DFT results

crystal, space group, experimental value, theory, result
CeV4Si2N2, Cmmm, -, PBE, calculated density 6.01 g/cc; atomisation energy per atom 5.98 eV/atom; density of states at the Fermi energy 1.01 per eV per atom
Zn4FeGaO7, P3m1, -, r2SCAN+U, calculated density 5.65 g/cc; decomposition energy ΔE_d (compound minus competing phases) 64 meV atom⁻¹
NaTaO3, R3c, "NaTaO3 (perovskite type, Pnma): density = 7.119 g/cm³ (X-ray cell volume)", r²SCAN, calculated density 7.07 g/cc; decomposition energy ΔE_d (compound minus competing phases) -54 meV atom⁻¹; atomisation energy per atom 6.41 eV/atom
Hg2SiSe4, I-4, -, r2SCAN+rVV10, calculated density 6.85 g/cc; decomposition energy ΔE_d (compound minus competing phases) -9 meV atom⁻¹; atomisation energy per atom 2.81 eV/atom
Sr2Lu6O11, C2/m, -, r²SCAN, calculated density 8.59 g/cc; decomposition energy ΔE_d (compound minus competing phases) 52 meV atom⁻¹; atomisation energy per atom 6.84 eV/atom
AgVO3 (silver metavanadate), C2/c, AgVO3 (orthorhombic): density = 5200 kg/m³, r²SCAN, calculated density 4.55 g/cc; decomposition energy ΔE_d (compound minus competing phases) 65 meV atom⁻¹; atomisation energy per atom 5.00 eV/atom
BaIr4As12, Im-3, -, r²SCAN, calculated density 9.28 g/cc; decomposition energy ΔE_d (compound minus competing phases) 71 meV atom⁻¹; atomisation energy per atom 4.36 eV/atom; density of states at the Fermi energy 0.56 per eV per atom
RbLu2ScO5, C2/m, -, r2SCAN+rVV10, calculated density 6.74 g/cc; decomposition energy ΔE_d (compound minus competing phases) 58 meV atom⁻¹; atomisation energy per atom 6.62 eV/atom
La2Ti4O11, Cmmm, -, r2SCAN+U, calculated density 5.10 g/cc; decomposition energy ΔE_d (compound minus competing phases) 41 meV atom⁻¹
CdAu2F8, P422, -, r²SCAN, calculated density 6.49 g/cc; atomisation energy per atom 2.88 eV/atom
Nb2CCl2, P-3m1, -, r2SCAN+rVV10, calculated density 5.24 g/cc; decomposition energy ΔE_d (compound minus competing phases) -20 meV atom⁻¹; atomisation energy per atom 6.03 eV/atom; density of states at the Fermi energy 0.31 per eV per atom
CsLa3O4F2, P-3m1, -, r2SCAN+rVV10, calculated density 5.93 g/cc; decomposition energy ΔE_d (compound minus competing phases) 56 meV atom⁻¹; atomisation energy per atom 6.32 eV/atom
KBiO2, C2/c, -, r²SCAN, calculated density 6.09 g/cc; decomposition energy ΔE_d (compound minus competing phases) -51 meV atom⁻¹; atomisation energy per atom 3.70 eV/atom
ZnB2O4, Pna21, ZnB2O4 (phase not stated): density = 4.2 g/cm³ (single crystal), r²SCAN, calculated density 4.28 g/cc; atomisation energy per atom 5.90 eV/atom
TlBiPd2O6, Cccm, -, r2SCAN+rVV10, calculated density 9.10 g/cc; atomisation energy per atom 3.90 eV/atom
Sr2MnNiSi2, P4/nmm, -, r²SCAN, calculated density 4.28 g/cc; atomisation energy per atom 3.93 eV/atom; density of states at the Fermi energy 0.45 per eV per atom
Ca4Pd3Si13, P4mm, -, r²SCAN, calculated density 3.95 g/cc; atomisation energy per atom 4.47 eV/atom; density of states at the Fermi energy 0.23 per eV per atom
CsAuHg, F-43m, -, PBE, calculated density 5.51 g/cc; atomisation energy per atom 1.40 eV/atom
YMn2O4, I4_1/a, -, r²SCAN, calculated density 5.60 g/cc; decomposition energy ΔE_d (compound minus competing phases) 31 meV atom⁻¹; atomisation energy per atom 5.81 eV/atom
FeReN2, P6_3/mmc, -, r²SCAN, calculated density 11.65 g/cc; decomposition energy ΔE_d (compound minus competing phases) 137 meV atom⁻¹; atomisation energy per atom 5.42 eV/atom; density of states at the Fermi energy 0.37 per eV per atom
InPaF6, I4, -, r²SCAN, calculated density 5.46 g/cc; decomposition energy ΔE_d (compound minus competing phases) 32 meV atom⁻¹; atomisation energy per atom 5.27 eV/atom
AgGaBr4, C2221, -, r²SCAN, calculated density 4.15 g/cc; decomposition energy ΔE_d (compound minus competing phases) -28 meV atom⁻¹; atomisation energy per atom 2.65 eV/atom
A15 Ta3Si, Pm-3n, "Ta3Si (PTi3 type, P42/n): density = 14.11 g/cm³", r²SCAN, calculated density 14.31 g/cc; decomposition energy ΔE_d (compound minus competing phases) 181 meV atom⁻¹; atomisation energy per atom 7.44 eV/atom; density of states at the Fermi energy 1.15 per eV per atom
Mn2Ge, P-62m, -, r²SCAN, calculated density 7.16 g/cc; decomposition energy ΔE_d (compound minus competing phases) 4 meV atom⁻¹; atomisation energy per atom 3.62 eV/atom; density of states at the Fermi energy 0.44 per eV per atom
sinoite (disilicon dinitride oxide), -, "density = 2.81 g/cm³ (orthorhombic, theoretical (full) density)", PBEsol, calculated density 2.78 g/cc
TlOCl (thallium oxychloride), Pmmn, -, vdW-DF3-opt2, calculated density 6.66 g/cc; decomposition energy ΔE_d (compound minus competing phases) 4 meV atom⁻¹
HgCd2I6, Cc, -, PBE, calculated density 3.24 g/cc; decomposition energy ΔE_d (compound minus competing phases) 9 meV atom⁻¹; atomisation energy per atom 1.57 eV/atom
K2CuF5, P4/mmm, -, r²SCAN, calculated density 3.01 g/cc; decomposition energy ΔE_d (compound minus competing phases) -22 meV atom⁻¹; atomisation energy per atom 3.69 eV/atom
Rb3(SO4)F, P-43m, -, r²SCAN, calculated density 3.45 g/cc; decomposition energy ΔE_d (compound minus competing phases) 34 meV atom⁻¹; atomisation energy per atom 4.13 eV/atom
CsCrF3, I4/mcm, -, r2SCAN+rVV10, calculated density 4.92 g/cc; decomposition energy ΔE_d (compound minus competing phases) 56 meV atom⁻¹; atomisation energy per atom 4.36 eV/atom
K5Na3Pt4As8, Amm2, -, r2SCAN+rVV10, calculated density 6.24 g/cc; decomposition energy ΔE_d (compound minus competing phases) 56 meV atom⁻¹; atomisation energy per atom 3.40 eV/atom; density of states at the Fermi energy 0.14 per eV per atom
LaMn2Ni3, Amm2, -, r²SCAN, calculated density 7.53 g/cc; atomisation energy per atom 4.25 eV/atom; density of states at the Fermi energy 0.729 per eV per atom